LiPS (P21/m) by r²SCAN+rVV10 => average distance from the P site to its first coordination shell 2.105 Å
Sn2HfGeP4 (Cm) by HSE => average distance from the P site to its first coordination shell 2.515 Å
ZrTiP2O (C2/m) by r²SCAN => average distance from the P site to its first coordination shell 2.572 Å
KSePS (Cc) by GGA-PBEsol => average distance from the P site to its first coordination shell 2.037 Å
InAlBP3 (Cm) by r²SCAN (remark: doubtful: the result may have an error that comes from the set-up or the analysis) => average distance from the P site to its first coordination shell 2.191 Å
InGaB2P3Sb (Cm) by r²SCAN => average distance from the P site to its first coordination shell 2.150 Å